Simulation summary

formula	space group	functional	result
HfZr4N	C2/c	DFT (r2SCAN)	EFG tensor eigenvalue Vzz for Hf 9.98 ×10²¹ V/m²; Hf-site field-gradient asymmetry parameter 0.06; size of the Hf NMR quadrupolar coupling CQ 813 MHz; highest nuclear quadrupole resonance frequency of hafnium 174 MHz; EFG tensor eigenvalue Vzz for N -0.37 ×10²¹ V/m²; N-site field-gradient asymmetry parameter 0.57
Eu₃YP₄O₁₆	#8	DFT (r2SCAN)	EFG tensor eigenvalue Vzz for Y -4.39 ×10²¹ V/m²; Y-site field-gradient asymmetry parameter 0.51
BaPb5Te6	C2/m	r²SCAN+rVV10	EFG tensor eigenvalue Vzz for Ba -0.73 ×10²¹ V/m²; Ba-site field-gradient asymmetry parameter 0.35; size of the Ba NMR quadrupolar coupling CQ 4.15 MHz; highest nuclear quadrupole resonance frequency of barium 2.12 MHz
Cu₃Te₂O₆Br₂	#12	r²SCAN+U+rVV10	EFG tensor eigenvalue Vzz for Te -46.0 ×10²¹ V/m²; Te-site field-gradient asymmetry parameter 0.29; EFG tensor eigenvalue Vzz for Br 17.6 ×10²¹ V/m²; Br-site field-gradient asymmetry parameter 0.96; size of the Br NMR quadrupolar coupling CQ 131 MHz; highest nuclear quadrupole resonance frequency of bromine 75.1 MHz
Rh₂Ti₃Hf	#99	DFT (r2SCAN)	EFG tensor eigenvalue Vzz for Hf 4.76 ×10²¹ V/m²; Hf-site field-gradient asymmetry parameter 0.00; size of the Hf NMR quadrupolar coupling CQ 388 MHz; highest nuclear quadrupole resonance frequency of hafnium 83.2 MHz
C₁₀H₈CdN₆Se₂	#14	r²SCAN+rVV10	EFG tensor eigenvalue Vzz for Cd 7.80 ×10²¹ V/m²; Cd-site field-gradient asymmetry parameter 0.53; EFG tensor eigenvalue Vzz for Se 55.2 ×10²¹ V/m²; Se-site field-gradient asymmetry parameter 0.20
InPrBa₂Se₅	#36	r²SCAN+rVV10	EFG tensor eigenvalue Vzz for In 9.42 ×10²¹ V/m²; In-site field-gradient asymmetry parameter 0.86; size of the In NMR quadrupolar coupling CQ 176 MHz; highest nuclear quadrupole resonance frequency of indium 27.5 MHz
Ga₂AgHf	#123	DFT (r2SCAN)	EFG tensor eigenvalue Vzz for Hf -0.25 ×10²¹ V/m²; Hf-site field-gradient asymmetry parameter 0.00; size of the Hf NMR quadrupolar coupling CQ 20.7 MHz; highest nuclear quadrupole resonance frequency of hafnium 4.44 MHz; EFG tensor eigenvalue Vzz for Ag 5.60 ×10²¹ V/m²; Ag-site field-gradient asymmetry parameter 0.00
Al₃MnY₂	#194	DFT (r2SCAN)	EFG tensor eigenvalue Vzz for Y 2.96 ×10²¹ V/m²; Y-site field-gradient asymmetry parameter 0.00; EFG tensor eigenvalue Vzz for Mn 0.56 ×10²¹ V/m²; Mn-site field-gradient asymmetry parameter 0.00; size of the Mn NMR quadrupolar coupling CQ 4.47 MHz; highest nuclear quadrupole resonance frequency of manganese 1.34 MHz
BiSnLa₂	#63	r²SCAN+rVV10	EFG tensor eigenvalue Vzz for Sn -19.6 ×10²¹ V/m²; Sn-site field-gradient asymmetry parameter 0.08; EFG tensor eigenvalue Vzz for Bi -5.83 ×10²¹ V/m²; Bi-site field-gradient asymmetry parameter 0.20; size of the Bi NMR quadrupolar coupling CQ 59.5 MHz; highest nuclear quadrupole resonance frequency of bismuth 9.88 MHz
TaNpO₄	#13	r²SCAN+U	EFG tensor eigenvalue Vzz for Ta -24.4 ×10²¹ V/m²; Ta-site field-gradient asymmetry parameter 0.29; size of the Ta NMR quadrupolar coupling CQ 1874 MHz; highest nuclear quadrupole resonance frequency of tantalum 398 MHz
Fe₂LiBr₆	#15	r²SCAN+U+rVV10	EFG tensor eigenvalue Vzz for Li -0.039 ×10²¹ V/m²; Li-site field-gradient asymmetry parameter 0.96; size of the Li NMR quadrupolar coupling CQ 0.037 MHz; highest nuclear quadrupole resonance frequency of lithium 0.021 MHz; EFG tensor eigenvalue Vzz for Fe 6.55 ×10²¹ V/m²; Fe-site field-gradient asymmetry parameter 0.64
Rh₄NbHf₅	#123	DFT (r2SCAN)	EFG tensor eigenvalue Vzz for Nb 11.0 ×10²¹ V/m²; Nb-site field-gradient asymmetry parameter 0.00; size of the Nb NMR quadrupolar coupling CQ 85.4 MHz; highest nuclear quadrupole resonance frequency of niobium 14.2 MHz
Sc4CoPdCu2	R-3m	DFT (r2SCAN)	EFG tensor eigenvalue Vzz for Co 1.15 ×10²¹ V/m²; Co-site field-gradient asymmetry parameter 0.00; size of the Co NMR quadrupolar coupling CQ 11.6 MHz; highest nuclear quadrupole resonance frequency of cobalt 2.50 MHz; EFG tensor eigenvalue Vzz for Pd -1.00 ×10²¹ V/m²; Pd-site field-gradient asymmetry parameter 0.00
Au₂SbTe₂	#164	r²SCAN+rVV10	EFG tensor eigenvalue Vzz for Sb 4.01 ×10²¹ V/m²; Sb-site field-gradient asymmetry parameter 0.00; size of the Sb NMR quadrupolar coupling CQ 52.7 MHz; highest nuclear quadrupole resonance frequency of antimony 15.8 MHz; EFG tensor eigenvalue Vzz for Te 1.67 ×10²¹ V/m²; Te-site field-gradient asymmetry parameter 0.00
ZrTiZnIn	P4mm	DFT (r2SCAN)	EFG tensor eigenvalue Vzz for Zr 3.66 ×10²¹ V/m²; Zr-site field-gradient asymmetry parameter 0.00; size of the Zr NMR quadrupolar coupling CQ 15.6 MHz; highest nuclear quadrupole resonance frequency of zirconium 4.67 MHz; EFG tensor eigenvalue Vzz for Ti 0.80 ×10²¹ V/m²; Ti-site field-gradient asymmetry parameter 0.00